First-principles data

gaseous TaFCl4, name: tetrachlorofluorotantalum by ωB97X-D3(BJ) -> zero-point energy 0.207 eV, lowest harmonic wavenumber 68 cm-1, highest harmonic wavenumber 661 cm-1
gaseous MnOBr2⁺, quintet, rearranged, cation of: dibromooxomanganese by ωB97X-D3(BJ) -> zero-point energy 0.121 eV
gaseous SbMe3⁺, doublet, cation of: trimethylantimony by ωB97X-D3(BJ) -> zero-point energy 2.985 eV
gaseous MeNHNH2⁺, doublet, cation of: methylhydrazine by ωB97X-D3(BJ) -> zero-point energy 2.214 eV
gaseous [CuF]2, name: copper monofluoride dimer by ωB97X-D3(BJ) -> zero-point energy 0.119 eV
gaseous SnH3(OMe)⁻, doublet, anion of: trihydrido(methoxo)tin by ωB97X-D3(BJ) (remark: the ion is at best metastable) -> zero-point energy 1.568 eV
gaseous Nb(O)Me3, name: trimethyloxoniobium by ωB97X-D3(BJ) -> zero-point energy 2.910 eV
gaseous MnCl(CO)4⁺, sextet, cation of: tetracarbonylchloromanganese by ωB97X-D3(BJ) -> zero-point energy 0.782 eV
gaseous MoCl2(OEt)⁺, triplet, cation of: dichloro(ethoxo)molybdenum by ωB97X-D3(BJ) -> zero-point energy 1.992 eV
gaseous AlEt3⁻, doublet, anion of: triethylaluminium by ωB97X-D3(BJ) (remark: the ion is at best metastable) -> zero-point energy 5.232 eV
gaseous Au(PF3), name: (trifluorophosphine)gold by ωB97X-D3(BJ) -> zero-point energy 0.262 eV, lowest harmonic wavenumber 66 cm-1, highest harmonic wavenumber 913 cm-1
gaseous GeMeCl, name: chloro(methyl)germanium by ωB97X-D3(BJ) -> zero-point energy 0.999 eV, lowest harmonic wavenumber 100 cm-1, highest harmonic wavenumber 3152 cm-1